H-terminated Si(001)-(2×1), reaction Si2H6(g) + H* → Si2H5* + H2(g) (exchange with a surface group; the molecule's Si atom gives one of its own H atoms to the leaving group, and takes the surface's) at a surface Ge atom next to Ge, 2.36 nm² cell
functional: transition-state theory on HSE06-D3(BJ)//r2SCAN+rVV10
remark: not checked against measurements
log10 of the rate of crossing the barrier in s⁻¹ (from the gas at 1 Torr, per free site, 400 °C): -9.4
log10 of the rate of crossing the barrier in s⁻¹ (from the gas at 1 Torr, per free site, 600 °C): -6.3
log10 of the rate of crossing the barrier in s⁻¹ (from the gas at 1 Torr, per free site, 800 °C): -4.4
log10 of the rate of crossing the barrier in s⁻¹ (from the gas at 1 Torr, per free site, 1000 °C): -3.0
log10 of the rate constant of crossing the barrier in s⁻¹ (from the adsorbed state, 400 °C): -2.5
log10 of the rate constant of crossing the barrier in s⁻¹ (from the adsorbed state, 600 °C): 1.3

(101) symmetric tilt grain boundary about the [010] axis in θ-CuAl₂, with Sn replacing Al, 4.34 solute atoms per nm²
functional: LAK + Landauer transport
remark: the same calculation in r2SCAN missed its lab check on pure metals' clean boundaries; a lower structure of the clean boundary exists; may not be converged
specific resistance added to the clean boundary's: 0.093 fΩ m²
specific resistance: 0.770 fΩ m²
mean electron reflection probability: 42.4 %
Landauer conductance per area: 0.5508 ×10¹⁵ S/m²

the gas-phase dissociation SiOFBr → SiOBr + F
functional: r2SCAN-D4//ωB97X-D3(BJ)
remark: not checked against measurements
bond dissociation energy at 0 K: 5.92 eV

CuAu-I ordered In₀.₅Ga₀.₅As, Nb_Ga center, net spin 1 μB at charge +1 and 2 μB at charge 0
functional: HSE06 hybrid DFT
remark: such values missed their lab check
emission width at 0 K (hole capture at charge 0): 0.12 eV

ZrO₂(-111) (monoclinic, fluorinated surface, 18.0 F/nm²), reaction ZrBr* + F* + HBr(g) → ZrBr2* + HF(g) at a top Zr atom (originally bonded to already come out onto the surface, 6.4 Å from its site, and has 6 F), in a rebuilt form of the surface, 1.33 nm² cell
functional: HSE06-D3(BJ)//r2SCAN+rVV10
remark: not checked against measurements; a state may be metastable; the surface has many rebuilt forms, and lower ones may exist; the surface is metastable, as it has a lower form
reaction energy of the ligand's uptake: 0.11 eV

SiGe (F-43m) at a substitutional Ga doping level of 2.2×10²⁰ cm⁻³ (Ge-site dopant fraction x = 0.926%), ordered alloy, periodic array of neutral dopants, at the undoped r2SCAN lattice, no spin-orbit coupling
functional: TASK on r2SCAN geometries
remark: not checked against measurements
Fermi level below the valence band edge (undoped host with as many holes in rigid bands): 0.153 eV
density of states at the Fermi level (undoped host with as many holes in rigid bands): 2.2e+21 per eV per cm³

beta-Si3N4 (P63/m), interstitial N, charge -1, on the N site with 3 Si at 1.73 to 1.74 Å, atom: N with 3 Si at 1.67 to 1.74 Å, 2.3 Å from the defect
functional: r2SCAN meta-GGA
Bader charge of N (ground state): -2.30 e
change in the Bader charge of N (from the perfect crystal): 0.01 e

substrate-free ZrO₂ film 5 cation layers thick, cut parallel to the (-111) plane of the monoclinic P21/c crystal, with 4 × (O replaced by 2 F) on each face per 44 Å² cell
functional: r2SCAN+rVV10
remark: not checked against measurements; the k-mesh can miss a band edge
electron affinity (from the bulk band edge, mean of both faces): 5.62 eV

quartz (SiO₂) (P3₂21, #154), C_O–Hᵢ center, in its lowest form at each charge
functional: r2SCAN meta-GGA
remark: not checked against measurements
transition level above valence band (+1/0): 0.76 eV
pressure coefficient of the transition level's height above the valence band (+1/0): 42 meV/GPa
pressure coefficient of the transition level's depth below the conduction band (+1/0): 51 meV/GPa

aqueous-phase scission of the silicon–carbon bond in Si(NH₂)₃-CH₂SiH₃ (a molecular model for SiCN) by the OH⁻ ion, 3 further explicit waters, etchant at 1 mol/L, associative path
functional: ωB97M-V/C-PCM//B3LYP-D4
remark: this method missed its lab check
Gibbs energy of the reactant complex relative to the separated reactants (25 °C): 36.1 kJ/mol
Gibbs energy of the first transition state relative to the separated reactants (Si-O forms, 25 °C): 66.0 kJ/mol
Gibbs energy of the intermediate relative to the separated reactants (adduct, 25 °C): 57.0 kJ/mol
Gibbs energy of the second transition state relative to the separated reactants (Si-C breaks and H transfer, 25 °C): 106.5 kJ/mol
Gibbs energy of the product complex relative to the separated reactants (25 °C): -74.7 kJ/mol

Ru (0001), bare, bis(tert-butylimido)bis(dimethylamido)molybdenum adsorbed, 1.57 nm² cell
functional: r2SCAN+rVV10
molecular adsorption energy (negative if bound): -4.20 eV

gas-phase reaction TaCl4(NEtMe) → TaCl4(NHMe) + C2H4
functional: transition-state theory on CCSD(T)//PBE0-D3(BJ)
remark: not checked against measurements
log10 of the high-pressure rate constant in s⁻¹ (200 °C): -15.2
log10 of the high-pressure rate constant in s⁻¹ (300 °C): -10.1
log10 of the high-pressure rate constant in s⁻¹ (400 °C): -6.5

gas-phase DEA reaction C₂H₂ + e⁻ → C₂H + H⁻, parent molecule: acetylene
functional: PBE0-D3(BJ)//ωB97X-D3(BJ)
remark: not checked against measurements
thermochemical threshold energy at 0 K: 5.05 eV

loss of one Cl atom from adsorbed SiH₂Cl to the W(110) surface, leaving SiH₂* and Cl*
functional: r2SCAN+rVV10//rev-vdW-DF2
remark: the same calculation in rev-vdW-DF2 missed its lab check
activation barrier from the adsorbed reactant: 0.39 eV

cubic Cu (Fm-3m, #225), Mo-Cl complex formed by replacing two Cu atoms with one Mo and one Cl, 108-site supercell, 4.56 Å apart, on lattice sites 4.37 Å apart, sharing 2 host neighbours
functional: r2SCAN meta-GGA
shortest Cl-Cu distance: 2.49 Å
displacement of Cl off the lattice site: 0.18 Å

a-C:H with 36 at.% H (modeled as C₉₆H₅₄), reaction C=C + HF → C(F)-CH of one molecule with one C=C bond, at one 1.34 Å bond picked for a low transition state, with the attacked C bonded to 3 C, and the double bond's other C to 1 H and 2 C at angles of 116° and 128° to the bond
functional: rev-vdW-DF2 on r2SCAN+rVV10 geometries
remark: barely checked against measurements; the glass is a bond-switching model; probably about 0.2 eV too low, to judge by coupled cluster on molecules
transition-state energy (relative to the free gas and the empty glass): 0.55 eV
activation barrier (from the molecule's lowest state beside the bond): 0.87 eV

4H-SiC (P6₃mc, #186), v_C–v_Si center, 4H polytype, charge +1, spin 3/2, on the hexagonal site of C and the hexagonal site of Si, about C3v symmetry
functional: HSE06 hybrid DFT
remark: a state with opposed spins is lower; not HSE06's ground state
net spin on all the C atoms: 2.81 electrons
net spin on all the Si atoms: 0.19 electrons

the gas-phase ligand exchange Pt(CH2CHCH2)2 + Al(CH3)3 → Pt(CH2CHCH2)(CH3) + Al(CH2CHCH2)(CH3)2
functional: CCSD(T)//ωB97X-D3(BJ)
remark: not checked against measurements
reaction enthalpy at 298 K: 121.7 kJ/mol

non-crystalline InGaZnO₄ formed by cooling at 270 kelvin per picosecond, O atom (neighbours In at 2.06 Å (which has 5 O), In at 2.06 Å (5 O), In at 2.10 Å (5 O); 3.3 Å from the defect) at an O vacancy (charge 0; the missing O was bonded to 2 In and 1 Ga; nearest metals Ga at 1.6 Å, In at 1.7 Å, In at 2.5 Å, In at 3.5 Å and In at 3.5 Å)
functional: HSE06 ΔSCF on r2SCAN geometries
remark: not checked against measurements; a learned potential made the glass
core-level O 1s binding-energy shift (relative to its element's mean in the defect-free film): -0.46 eV

amorphous indium gallium oxide with an atomic In:Ga ratio of 1:1, O atom (bonded to 2 In and 2 Ga at 1.91 to 2.29 Å), defect-free, quenched sample 1
functional: HSE06 on r2SCAN geometries
remark: such values missed their lab check; a learned potential made the glass
quadrupole coupling C_Q of ¹⁷O: -2.74 MHz

diamond cubic Si (Fd-3m), Al on Si's site next to N on Si's site, charge -1, spin 1/2, about Cs symmetry, nucleus: Si with 4 Si at 2.35 to 2.36 Å, 3.77 Å from the atom with the most spin
functional: HSE06 hybrid DFT
remark: the isotropic part lacks core polarization
isotropic ²⁹Si hyperfine coupling a: -31.8 MHz
axial ²⁹Si hyperfine coupling b (A∥ = a + 2b): -3.43 MHz

bare TiN(100), bis(ethylcyclopentadienyl)ruthenium adsorbed on a full inhibitor layer of dichlorodimethylsilane (bound by SiMe2Cl2 → SiC2H6Cl* + Cl*; 1.7 per nm²), 1.78 nm² cell
functional: rev-vdW-DF2//r2SCAN+rVV10
remark: not checked against measurements
molecular adsorption energy (negative if bound): -0.83 eV

hydroxylated (010)-oriented β-Ga₂O₃ surface with 5.8 × 10¹⁴ terminal and 5.8 × 10¹⁴ bridging OH per cm², band of the bend of OH bonded to two Ga (the highest in wavenumber of 6 such; 2 modes per cell), 1.4 nm² cell
functional: DFT (PBEsol)
remark: such values missed their lab check in r2SCAN+rVV10
harmonic wavenumber (intensity-weighted mean): 1298 cm-1

TiO₂ in the rutile structure with Ca on 1 of the Ti sites and 1 O site left vacant in 8 formula units, lowest arrangement found, stress-free, space group Cm, the ideal rutile cell's axes a ≤ b, single domain at 0 K and fixed strain
functional: DFT (PBEsol)
remark: the same calculation in r2SCAN+rVV10 missed its lab check; undoped rutile TiO2 comes out much too soft
mean static permittivity: 30.6
static permittivity along a: 30.4
static permittivity along b: 30.4
static permittivity along c: 30.8